Computed values

- CdSb2 in P43212, No. 96: r2SCAN+rVV10 mean Bader charge (Cd) 0.33 e, mean Bader charge (Sb) -0.16 e